DFT results

Ni2PdPtFe2 in No. 123 by PBEsol → ΔE_f -0.03 eV per atom
In2Cu2Sr2Se3S3 in No. 8 by PBEsol → ΔE_f -0.94 eV per atom
IrLiRb2H6 in No. 164 by LDA (remark: doubtful: it includes the strain energy of another functional's geometry) → ΔE_f -0.64 eV per atom
MoTaSe3Te in No. 25 by r²SCAN (remark: doubtful: it includes the strain energy of another functional's geometry) → ΔE_f -0.68 eV per atom
Ga6Au3Sr2 in No. 189 by MACE-MPA-0 (machine-learned potential) → ΔE_f -0.52 eV per atom
NbMg4CaO6 in No. 12 by SevenNet-0 (machine-learned potential) → ΔE_f -2.39 eV per atom
HfTaNb in I4mm by r²SCAN → ΔE_f 0.07 eV per atom
Bi4Li4SeS3 in No. 8 by r²SCAN → ΔE_f -0.81 eV per atom
PtPd3CoFe5 in No. 25 by PBEsol → ΔE_f -0.03 eV per atom
In2CuAgTe3S in No. 8 by N12 → ΔE_f -0.24 eV per atom
RuNiCo6Rh4 in No. 2 by SevenNet-l3i5 (machine-learned potential) → ΔE_f 0.04 eV per atom
In4Ga2Te3Se3 in Cm, sheet, 1 layer by LDA (remark: doubtful: it includes the strain energy of another functional's geometry) → ΔE_f -0.33 eV per atom
Cu2Ni7 in No. 189 by PBEsol → ΔE_f 0.09 eV per atom
NiCu5 in P-3m1 by r²SCAN+rVV10 (remark: doubtful: it includes the strain energy of another functional's geometry) → ΔE_f 0.01 eV per atom
MoV in No. 59 by LDA → ΔE_f -0.10 eV per atom
In8Ir2CaSr in No. 25 by r²SCAN+rVV10 (remark: doubtful: it includes the strain energy of another functional's geometry) → ΔE_f -0.47 eV per atom
Li4K2SbAs in No. 25 by HSE06 → ΔE_f -0.66 eV per atom
SnTa2Se4 in No. 44 by r²SCAN+SOC (remark: doubtful: it includes the strain energy of another functional's geometry) → ΔE_f -0.75 eV per atom
Hg4STe3 in No. 115 by r²SCAN → ΔE_f -0.17 eV per atom
NbHf3CN2 in No. 44 by PBEsol → ΔE_f -1.25 eV per atom
SnZrSe4 in No. 12, isolated sheet, 1 layer thick by r²SCAN+rVV10 (remark: doubtful: it includes the strain energy of another functional's geometry) → ΔE_f -0.88 eV per atom
AlPdAg7 in No. 44 by MACE-MPA-0 (machine-learned potential) → ΔE_f -0.08 eV per atom
SrAs2S6 in No. 162 by HSE06 → ΔE_f -0.30 eV per atom
Ga2ZnMg3Au2Ca2 in No. 5 by PBEsol → ΔE_f -0.47 eV per atom